First-principles data

compound, space group, case, functional, result
D022 NbAl3, I4/mmm, "Co substituting for Al (site 2 of 2), 1 in 27", DFT-r2SCAN, DOS near EF (about ±0.4 eV) 0.261 states/eV per atom; spin polarisation of the electronic states near the Fermi level -8.24 %; max. atomic spin moment ms 1.769 μB
monoclinic Mo2Ir3Pt3, No. 6, -, DFT-PBEsol, DOS near EF (about ±0.4 eV) 0.990 states/eV per atom; mixing energy relative to MoIr3 and MoPt3 in the P63/mmc structure 67.78 meV per atom
rhombohedral Y8ZnP3Te4, No. 166, "Se_P defect, on 1 of 6 sublattice sites", HISS, DOS near EF (about ±0.4 eV) 0.318 states/eV per atom
rhombohedral Hf4Ti4C5, No. 160, "P_C defect (site 3 of 3), on 1 of 10 sublattice sites", DFT-r2SCAN, DOS near EF (about ±0.4 eV) 0.419 states/eV per atom
orthorhombic Zr4PtGa3, No. 25, "V_Ga^{0} defect (site 2 of 3), cell size N_atoms = 32", DFT-HSE06, DOS near EF (about ±0.4 eV) 0.561 states/eV per atom
rhombohedral HfZrTi2N4, No. 166, "Ta_Hf defect, on 1 of 4 sublattice sites", DFT-PBEsol, DOS near EF (about ±0.4 eV) 0.379 states/eV per atom
rhombohedral SrIrZnSn, No. 160, "Sb_Sn defect, on 1 of 8 sublattice sites", r²SCAN+rVV10, DOS near EF (about ±0.4 eV) 0.399 states/eV per atom
tetragonal SrCa6Mg2, No. 123, -, DFT-HSE06, DOS near EF (about ±0.4 eV) 0.862 states/eV per atom